Simulation summary

Q: What does r2SCAN+U shifted to the HSE06 gap give for NaNi₂IO₆ (space group R3, No. 146)?
A: The onset of direct absorption at 1 per μm is 3.96 eV, the calculated onset above band gap is 0.53 eV, the onset of direct absorption at 10 per μm is 4.27 eV, the direct absorption at 589 nm is 0.00 per μm and the efficiency of an ideal solar cell 0.5 μm thick by direct absorption is 0.3 %.

Q: What does r2SCAN+rVV10 shifted to the HSE06 gap give for Cs3Ce2DyS6 (space group C2/m) (remark: 4f levels left out)?
A: The onset of direct absorption at 1 per μm is 2.94 eV, the calculated onset above band gap is 0.15 eV, the onset of direct absorption at 10 per μm is 5.23 eV, the direct absorption at 589 nm is 0.00 per μm and the efficiency of an ideal solar cell 0.5 μm thick by direct absorption is 4.7 %.

Q: What does r2SCAN+rVV10 shifted to the HSE06 gap give for C₂₅H₃₂F₆NO₂PRu (space group P1, No. 1)?
A: The onset of direct absorption at 1 per μm is 4.33 eV, the calculated onset above band gap is 0.11 eV, the onset of direct absorption at 10 per μm is 4.42 eV, the direct absorption at 589 nm is 0.00 per μm and the efficiency of an ideal solar cell 0.5 μm thick by direct absorption is 0.0 %.

Q: What does r2SCAN+rVV10 shifted to the HSE06 gap give for KZnPS₄ (space group P2₁/m, No. 11)?
A: The onset of direct absorption at 1 per μm is 3.84 eV, the calculated onset above band gap is 0.67 eV, the onset of direct absorption at 10 per μm is 4.51 eV, the direct absorption at 589 nm is 0.00 per μm and the efficiency of an ideal solar cell 0.5 μm thick by direct absorption is 0.6 %.

Q: What does r2SCAN+rVV10 shifted to the HSE06 gap give for Tl₂HfBr₄F₂ (space group C2/m, No. 12)?
A: The onset of direct absorption at 1 per μm is 4.56 eV, the calculated onset above band gap is 0.40 eV, the onset of direct absorption at 10 per μm is 4.67 eV, the direct absorption at 589 nm is 0.00 per μm and the efficiency of an ideal solar cell 0.5 μm thick by direct absorption is 0.0 %.

Task: estimate the r2SCAN shifted to the HSE06 gap result for CaCN₂ (calcium cyanamide) (space group Pnma, No. 62).
Answer: onset of direct absorption at 1 per μm 5.82 eV, calculated onset above band gap 0.43 eV, onset of direct absorption at 10 per μm 6.14 eV, direct absorption at 589 nm 0.00 per μm and efficiency of an ideal solar cell 0.5 μm thick by direct absorption 0.0 %

Task: estimate the r2SCAN+U shifted to the HSE06 gap result for ordered inverse spinel Mg₂MnO₄.
Answer: onset of direct absorption at 1 per μm 4.11 eV, calculated onset above band gap 0.14 eV, onset of direct absorption at 10 per μm 4.41 eV, direct absorption at 589 nm 0.00 per μm and efficiency of an ideal solar cell 0.5 μm thick by direct absorption 0.0 %

Q: What does r2SCAN shifted to the HSE06 gap give for Li₂CoGeS₄ (space group Pc, No. 7)?
A: The onset of direct absorption at 1 per μm is 3.20 eV, the calculated onset above band gap is 0.13 eV, the onset of direct absorption at 10 per μm is 3.52 eV, the direct absorption at 589 nm is 0.00 per μm and the efficiency of an ideal solar cell 0.5 μm thick by direct absorption is 2.5 %.

Task: estimate the r2SCAN shifted to the HSE06 gap result for double perovskite La₂MgGeO₆.
Answer: onset of direct absorption at 1 per μm 6.26 eV, calculated onset above band gap 0.26 eV, onset of direct absorption at 10 per μm 6.37 eV, direct absorption at 589 nm 0.00 per μm and efficiency of an ideal solar cell 0.5 μm thick by direct absorption 0.0 %

Q: What does r2SCAN shifted to the HSE06 gap give for Cs₄ThMo₄O₁₆ (space group P2/c, No. 13)?
A: The onset of direct absorption at 1 per μm is 5.27 eV, the calculated onset above band gap is 0.12 eV, the onset of direct absorption at 10 per μm is 5.65 eV, the direct absorption at 589 nm is 0.00 per μm and the efficiency of an ideal solar cell 0.5 μm thick by direct absorption is 0.0 %.

Q: What does r2SCAN shifted to the HSE06 gap give for Ba₂GeO₄ (barium orthogermanate) (space group P2₁/c, No. 14)?
A: The onset of direct absorption at 1 per μm is 6.03 eV, the calculated onset above band gap is 0.21 eV, the onset of direct absorption at 10 per μm is 6.78 eV, the direct absorption at 589 nm is 0.00 per μm and the efficiency of an ideal solar cell 0.5 μm thick by direct absorption is 0.0 %.

Q: What does r2SCAN+rVV10 shifted to the HSE06 gap give for BiIrBr₆ (space group C2, No. 5)?
A: The onset of direct absorption at 1 per μm is 2.83 eV, the calculated onset above band gap is 0.27 eV, the onset of direct absorption at 10 per μm is 3.94 eV, the direct absorption at 589 nm is 0.00 per μm and the efficiency of an ideal solar cell 0.5 μm thick by direct absorption is 6.0 %.

Q: What does r2SCAN+U shifted to the HSE06 gap give for Li₃Ni₅OF₁₁ (space group P1, No. 1)?
A: The onset of direct absorption at 1 per μm is 4.59 eV, the calculated onset above band gap is 0.16 eV, the onset of direct absorption at 10 per μm is 5.81 eV, the direct absorption at 589 nm is 0.00 per μm and the efficiency of an ideal solar cell 0.5 μm thick by direct absorption is 0.0 %.

Task: estimate the r2SCAN+U+rVV10 shifted to the HSE06 gap result for AgBiMnCl₆ (space group P-31c, No. 163).
Answer: onset of direct absorption at 1 per μm 4.20 eV, calculated onset above band gap 0.18 eV, onset of direct absorption at 10 per μm 4.56 eV, direct absorption at 589 nm 0.00 per μm and efficiency of an ideal solar cell 0.5 μm thick by direct absorption 0.0 %

Q: What does r2SCAN shifted to the HSE06 gap give for Li4GaOsO6 (space group C2)?
A: The onset of direct absorption at 1 per μm is 2.84 eV, the calculated onset above band gap is 0.10 eV, the onset of direct absorption at 10 per μm is 3.02 eV, the direct absorption at 589 nm is 0.00 per μm and the efficiency of an ideal solar cell 0.5 μm thick by direct absorption is 5.9 %.

Q: What does r2SCAN shifted to the HSE06 gap give for NaLi₂CuS₂ (space group Ibam, No. 72)?
A: The onset of direct absorption at 1 per μm is 3.99 eV, the calculated onset above band gap is 0.51 eV, the onset of direct absorption at 10 per μm is 4.40 eV, the direct absorption at 589 nm is 0.00 per μm and the efficiency of an ideal solar cell 0.5 μm thick by direct absorption is 0.2 %.